Crystal, Symmetry, Case, Method, Volume per atom [A^3/atom]
Cd3Zn2SSe4, "R3m, No. 160", -, LDA+U, 24.0
ZrTeH2, "R3m, No. 160", -, MACE-MPA-0 (machine-learned potential), 14.0
Ti3VCN3, "Pmm2, No. 25", -, GFN1-xTB (tight binding), 8.7
In5GaNP4As, "R3, No. 146", -, HSE06, 23.2
Sc2ZrN, "Immm, No. 71", -, PBEsol, 17.7
AuMgBi, "P3m1, No. 156", -, r²SCAN, 24.1
ScInAl2N4, "R-3m, No. 166", -3.6% biaxial strain in the (0001) plane, PBEsol, 9.5
BaScGa, "P4/nmm, No. 129", -, revTPSS, 30.0